Relaxed structures from a DFT study of an α-In2Se3-type monolayer of In2Se3; at -1% biaxial strain

They can include metastable forms, forms that only their symmetry keeps from distorting, and reference structures, such as a clean host or a free molecule. Many lattices were held, and may come from another functional.

A free-standing sheet (2 In and 3 Se atoms), relaxed in r2SCAN+rVV10:
5
Lattice="3.4561 -1.9954 0 3.4561 1.9954 0 0 0 21" pbc="T T F"
Se 5.611 -0.036 7.278
In 0.993 -0.079 8.59
Se 2.897 0.19 10.5
In 5.633 -0.022 12.41
Se 0.993 -0.053 13.722

A free-standing sheet (2 In and 3 Se atoms), relaxed in r2SCAN:
5
Lattice="3.4749 -2.0062 0 3.4749 2.0062 0 0 0 21" pbc="T T F"
Se 5.656 -0.025 7.275
In 1.01 -0.074 8.577
Se 2.889 0.205 10.5
In 5.665 -0.035 12.423
Se 0.997 -0.071 13.725

A free-standing sheet (2 In and 3 Se atoms), relaxed in r2SCAN while held at one point of the path of reversal:
5
Lattice="3.4749 -2.0062 0 3.4749 2.0062 0 0 0 21" pbc="T T F"
Se 5.655 -0.026 7.279
In 1.009 -0.075 8.581
Se 2.889 0.204 10.505
In 5.665 -0.035 12.428
Se 0.998 -0.069 13.73

A free-standing sheet (2 In and 3 Se atoms), relaxed in PBEsol:
5
Lattice="3.4498 -1.9917 0 3.4498 1.9917 0 0 0 21" pbc="T T F"
Se 5.594 -0.042 7.292
In 0.984 -0.083 8.609
Se 2.905 0.182 10.5
In 5.623 -0.014 12.391
Se 0.994 -0.044 13.708

A free-standing sheet (2 In and 3 Se atoms), relaxed in LDA:
5
Lattice="3.416 -1.9722 0 3.416 1.9722 0 0 0 21" pbc="T T F"
Se 5.534 -0.043 7.317
In 0.97 -0.079 8.629
Se 2.893 0.171 10.5
In 5.564 -0.011 12.371
Se 0.982 -0.038 13.683

A free-standing sheet (2 In and 3 Se atoms), relaxed in LDA while held at one point of the path of reversal:
5
Lattice="3.416 -1.9722 0 3.416 1.9722 0 0 0 21" pbc="T T F"
Se 5.533 -0.044 7.322
In 0.968 -0.082 8.634
Se 2.892 0.171 10.504
In 5.565 -0.009 12.375
Se 0.983 -0.036 13.688
